First-principles data

the reaction Al(N(CH3)2)2* + RuCl4* → Al(N(CH3)2)2Cl* + RuCl3* on Al-terminated RuAl(100)
functional: rev-vdW-DF2
remark: this method puts whole depositions too far uphill; a bond is so stretched that an adsorbate may be little more than its pieces
reaction energy (each species adsorbed separately): -0.77 eV

surface reaction SiCl<sub>2</sub>I<sub>2</sub>* → SiCl<sub>2</sub>I* + I* on the Ni-terminated δ-Ni<sub>2</sub>Si(100) surface (axes b < a < c)
functional: optB88-vdW//rev-vdW-DF2
remark: not checked against measurements; a bond is so stretched that an adsorbate may be little more than its pieces
reaction energy (each species adsorbed separately): -1.84 eV

dissociation step AlH<sub>2</sub>(N(CH<sub>3</sub>)<sub>2</sub>)(ad) → AlH<sub>2</sub>(ad) + N(CH<sub>3</sub>)<sub>2</sub>(ad) on the Mo(110) slab
functional: r2SCAN+rVV10//rev-vdW-DF2
remark: this method puts whole depositions too far uphill
reaction energy (each species adsorbed separately): 0.04 eV

methylated amorphous SiO<sub>2</sub> with 2.8 × 10¹⁴ Si-CH<sub>3</sub>/cm² and 1.4 × 10¹⁴ OH/cm² (SiOCH model), reaction OH* + HCOOH → O2CH* + H2O, slab cell with a surface area of 1.45 nm²
functional: HSE06-D3(BJ)//r2SCAN+rVV10
remark: not checked against measurements; one patch of a glass that a learned potential made; the slab may have a lower form
reaction energy (from the separated reactants to the adsorbed products): -0.26 eV
reaction energy (from the separated reactants to the separated products): 0.09 eV
desorption energy of the gaseous product: 0.34 eV

surface dissociation step CHNH<sub>2</sub>* + * → CNH<sub>2</sub>* + H* on N/Ti-terminated TiN(100)
functional: RPBE//rev-vdW-DF2
remark: not checked against measurements
reaction energy (each species adsorbed separately): 1.08 eV

native copper oxide modeled as Cu<sub>2</sub>O(100) with 5.6 bridging OH nm⁻², reaction RuCp2 → Ru(C5H5)* + C5H5* (RuCp2 = bis(cyclopentadienyl)ruthenium), slab cell with a surface area of 1.43 nm²
functional: HSE06-D3(BJ)//r2SCAN+rVV10
remark: not checked against measurements
reaction energy (from the separated reactants to the adsorbed products, with the surface annealed): 1.84 eV

surface decomposition of Ti(C<sub>2</sub>H<sub>5</sub>)I<sub>3</sub>* to Ti(C<sub>2</sub>H<sub>4</sub>)I<sub>3</sub>* + H* on the Al termination of Al<sub>3</sub>Ti(110)
functional: RPBE//rev-vdW-DF2
remark: this method puts whole depositions too far uphill
reaction energy (each species adsorbed separately): 0.52 eV

bare tungsten(110), reaction [C6H13S]* + Mo(CO)6 → [C6H13S]Mo(CO)5* + CO at a full inhibitor layer of hexanethiol (bound by HexSH → C6H13S* + ½ H2; 6.1 per nm²), slab cell with a surface area of 1.48 nm²
functional: rev-vdW-DF2//r2SCAN+rVV10
remark: not checked against measurements
reaction energy (from the separated reactants to the adsorbed products): 2.15 eV

dissociation of adsorbed CCCC into 2 adsorbed C2 on Ir(111)
functional: optB88-vdW//rev-vdW-DF2
remark: not checked against measurements
reaction energy (each species adsorbed separately): 0.22 eV

bare ruthenium(0001), reaction [C2H5O]* + Hf(MeCp)2Me(OMe) → Me* + [C2H5O]Hf(MeCp)2(OMe) (Hf(MeCp)2Me(OMe) = methoxo(methyl)bis(methylcyclopentadienyl)hafnium) at a full inhibitor layer of ethanol (bound by EtOH → C2H5O* + ½ H2; 5.7 per nm²), slab cell with a surface area of 1.57 nm²
functional: r2SCAN+rVV10
remark: not checked against measurements
reaction energy (from the separated reactants to the adsorbed products): -0.22 eV

elementary step Ta(NH)I<sub>4</sub>* → TaNI<sub>4</sub>* + H* on the N-terminated (10-11) surface of ε-phase TaN
functional: optB88-vdW//rev-vdW-DF2
remark: this method puts whole depositions too far uphill
reaction energy (each species adsorbed separately): -0.92 eV

surface reaction Ti(C<sub>2</sub>H<sub>4</sub>)Cl<sub>3</sub>(a) → TiCl<sub>3</sub>(a) + C<sub>2</sub>H<sub>4</sub>(a) over Al-terminated TiAl(110) (γ phase)
functional: RPBE//rev-vdW-DF2
remark: this method puts whole depositions too far uphill; may include the slab's own magnetism
reaction energy (each species adsorbed separately): 0.61 eV

clean a-InGaZnO<sub>4</sub>, etch step HBr(g) → Br (on 2 Zn) + H (on 1 O) (HBr splitting its H-Br bond, starting over In and O), A = 1.16 nm² per surface cell
functional: HSE06-D3(BJ)//r2SCAN+rVV10
remark: not checked against measurements; one patch of a glass that a learned potential made
reaction energy (from the separated reactants to the product): -2.88 eV

reaction MoH(Cp)* → Mo(Cp)* + H* on Si-terminated Mo3Si(110)
functional: rev-vdW-DF2
remark: this method puts whole depositions too far uphill
reaction energy (each species adsorbed separately): 0.12 eV

a-Al<sub>2</sub>O<sub>3</sub> with a surface OH coverage of 7.2 per nm², reaction Ru(tmm)(CO)3 → Ru(tmm)(CO)2* + CO (Ru(tmm)(CO)3 = tricarbonyl(trimethylenemethane)ruthenium) at a full inhibitor layer of bis(dimethylamino)dimethylsilane (bound by SiMe2(NMe2)2 + H* → SiC4H12N* + C2H7N; 1.8 per nm²), slab cell with a surface area of 1.11 nm²
functional: rev-vdW-DF2//r2SCAN+rVV10
remark: not checked against measurements; one patch of a glass that a learned potential made; the slab has a lower form
reaction energy (from the separated reactants to the adsorbed products): 1.58 eV
reaction energy (from the separated reactants to the separated products): 1.70 eV

the reaction Pt(MeCp)(CH3)3* → Pt(MeCp)(CH3)2* + CH3* on Si-terminated PtSi(011) (axes b < a < c)
functional: RPBE//rev-vdW-DF2
remark: this method puts whole depositions too far uphill
reaction energy (each species adsorbed separately): -2.16 eV